DFT results

1. clean RuAl(110) slab, surface Ru atom (bonded to 2 H, 6 Al and 4 Ru; 0.1 Å above the adsorbate-free surface's top heavy atom) beside intact adsorbed H2, adsorption density 1.00 nm⁻²: r2SCAN ΔSCF on r2SCAN+rVV10 geometries (remark: its lab check passed, but had no case like this; partly dissociated, with a bond stretched by over 18%; its calibration, in a metal, may not carry over) binding energy of the Ru 3d5/2 photoemission line (zero at the Fermi level, calibrated using one measured line) 279.03 eV
2. bare Ru(0001) surface, surface Ru atom (bonded to H and 9 Ru; level with the adsorbate-free surface's top heavy atom; one of 2 alike) beside intact adsorbed SiMe3(NHSiMe3), adsorption density 0.99 nm⁻²: r2SCAN ΔSCF on r2SCAN+rVV10 geometries (remark: its lab check passed, but had no case like this; at best metastable, as a reacted form is lower) binding energy of the Ru 3d5/2 photoemission line (zero at the Fermi level, calibrated using one measured line) 279.69 eV, Ru 3d5/2 BE shift from the substrate signal -0.30 eV, initial-state component of the Ru 3d5/2 binding energy shift with respect to the substrate line -0.26 eV, final-state relaxation term in BE(Ru 3d5/2) − BE(substrate Ru 3d5/2) -0.04 eV